DFT results

1. OH-covered Cu2O(100) (5.6 bridging OH per nm²), a model for native Cu oxide, reaction SiMe3(NMe2) → SiMe3* + NMe2* (with further changes of bonds; SiMe3(NMe2) = (dimethylamino)trimethylsilane), 1.43 nm² cell: r2SCAN+rVV10 Bader net atomic charge of the reacting Cu at the saddle point 0.60 e, Bader net atomic charge of the reacting O at the saddle point -1.30 e, Bader net atomic charge of the reacting Si at the saddle point 2.98 e, Bader net atomic charge of the reacting N at the saddle point -1.28 e
2. clean Cu(111), reaction Ru(EtCp)2 → C14H17Ru* + H* (by C-H scission; Ru(EtCp)2 = bis(ethylcyclopentadienyl)ruthenium) at a full inhibitor layer of 3-hexyne (bound by hexyne → C6H9* + ½ H2; 2.7 per nm²), 1.48 nm² cell: r2SCAN+rVV10 (remark: an unconfirmed saddle; the inhibitors move aside, over an unknown barrier) Bader net atomic charge of the reacting Cu at the saddle point 0.17 e, Bader net atomic charge of the reacting C at the saddle point -0.17 e, Bader net atomic charge of the reacting H at the saddle point -0.12 e